O32 Pb1 Sr3 V12 (C2/m, no. 12) by r2SCAN+U → K0 61 GPa
Ga2 La1 Pt1 (Cmcm, no. 63) by r²SCAN → K0 97 GPa